With PBEsol, we obtain for Ni3CoSi4 (R3) a density of states within about 0.2 eV of the Fermi energy of 0.275 states/eV per atom.
Calculations on Y3AsS (P21/m) with r²SCAN+SOC yield a density of states within about 0.2 eV of the Fermi energy of 0.606 states/eV per atom.
Calculations on GaCr2C MAX phase (-3% isotropic strain within the (0001) plane) with LDA yield a density of states within about 0.2 eV of the Fermi energy of 0.741 states/eV per atom.
With HSE06, we obtain for GaB3P2Sb2 (Amm2) a density of states within about 0.2 eV of the Fermi energy of 0.073 states/eV per atom.
With HISS, we obtain for Mo2Hf5 (I4/mmm) a density of states within about 0.2 eV of the Fermi energy of 0.874 states/eV per atom.
Calculations on FeSi-type CrGe (uniaxially strained by +1.5% along [111]) with N12 yield a density of states within about 0.2 eV of the Fermi energy of 1.060 states/eV per atom, a degree of spin polarisation around EF of 27.42 % and a highest spin moment of any atom of 0.786 μ_B.
With BEEF-vdW, we obtain for Al5AgNi2 (Imm2) a density of states within about 0.2 eV of the Fermi energy of 0.443 states/eV per atom.
With r2SCAN, we obtain for Ru3Ti5 (P4/mmm) (+0.8% isotropic strain within the (100) plane) a density of states within about 0.2 eV of the Fermi energy of 0.691 states/eV per atom, an elastic strain energy of 2.405 meV per atom and an average in-plane stress (tensile positive) of 3.169 GPa.
With r2SCAN, we obtain for CdNi2Y (P63/mmc) a density of states within about 0.2 eV of the Fermi energy of 0.535 states/eV per atom.
With WC, we obtain for C54 TiGe2 (Fddd) (+0.5% isotropic strain within the (010) plane) a density of states within about 0.2 eV of the Fermi energy of 0.374 states/eV per atom.
Calculations on TcPt3O6 (Cmmm) (-3% biaxial strain in the (010) plane) with HSE06 yield a density of states within about 0.2 eV of the Fermi energy of 0.194 states/eV per atom, an elastic strain energy of 28.97 meV per atom and an average in-plane stress (tensile positive) of -13.92 GPa.
Calculations on LuNi4Ga2Al (R-3m) (-1% biaxial strain in the (10-10) plane) with HISS+SOC yield a density of states within about 0.2 eV of the Fermi energy of 0.345 states/eV per atom.
With HSE06, we obtain for AlPt2Ti (P4/mmm) (with the lattice vectors of TiCu2Al) a density of states within about 0.2 eV of the Fermi energy of 0.566 states/eV per atom and an average Fermi velocity of 4.386 10⁵ m/s.
With vdW-DF-cx, we obtain for AlAuSe2 (R3m) a density of states within about 0.2 eV of the Fermi energy of 0.156 states/eV per atom and an average Fermi velocity of 3.409 10⁵ m/s.
Calculations on Y2Ir2Co (Immm) (at 15 GPa) with r2SCAN yield a density of states within about 0.2 eV of the Fermi energy of 0.672 states/eV per atom, a degree of spin polarisation around EF of -23.71 % and a highest spin moment of any atom of 1.828 μ_B.
With r²SCAN+rVV10, we obtain for MnNb4 (I4/m) (with the lattice vectors of V4Mn) a density of states within about 0.2 eV of the Fermi energy of 0.593 states/eV per atom.
With vdW-DF-C09, we obtain for Hf4C3O (R-3m) (with the lattice vectors of Ti4C3O) a density of states within about 0.2 eV of the Fermi energy of 0.241 states/eV per atom.
Calculations on La3SiN (Cmcm) with PBEsol yield a density of states within about 0.2 eV of the Fermi energy of 0.946 states/eV per atom.
Calculations on BaMn2PBi (I4mm) with rMS-RPBEl (remark: not the ground state) yield a density of states within about 0.2 eV of the Fermi energy of 0.514 states/eV per atom, a degree of spin polarisation around EF of -22.63 % and a highest spin moment of any atom of 2.346 μ_B.
With SCAN, we obtain for MoAlZrN3 (I4mm) a density of states within about 0.2 eV of the Fermi energy of 0.438 states/eV per atom.
Calculations on MnFeGe (Pmmn) (at 8 GPa) with r2SCAN yield a density of states within about 0.2 eV of the Fermi energy of 0.372 states/eV per atom, a degree of spin polarisation around EF of -34.74 % and a highest spin moment of any atom of 3.196 μ_B.
Calculations on AuGeSb (F-43m) (uniaxially strained by +1% along [110]) with r²SCAN-L yield a density of states within about 0.2 eV of the Fermi energy of 0.279 states/eV per atom, an average Fermi velocity of 7.281 10⁵ m/s, an elastic strain energy of 0.221 meV per atom and a σ (uniaxial, tension positive) of 0.279 GPa.
With LDA, we obtain for Ag (I4/mmm) a density of states within about 0.2 eV of the Fermi energy of 0.270 states/eV per atom and an average Fermi velocity of 13.99 10⁵ m/s.
With vdW-DF-cx, we obtain for Cu5PtCo (Cm) (+2% isotropic strain within the (001) plane) a density of states within about 0.2 eV of the Fermi energy of 0.723 states/eV per atom, a degree of spin polarisation around EF of -55.68 % and a highest spin moment of any atom of 1.564 μ_B.